DFT results

HSE run on Ag7MnV7SiF48 [C2/m, no. 12] finished: calculated energy band gap = 1.82 eV
HSE run on Ca8Pd7ThF48 [R-3, no. 148] finished: calculated energy band gap = 4.16 eV
r²SCAN run on ZnSCl2 [P1] finished: calculated energy band gap = 3.26 eV
HSE run on Ba2Te3Se3 [Cm, no. 8] finished: calculated energy band gap = 1.71 eV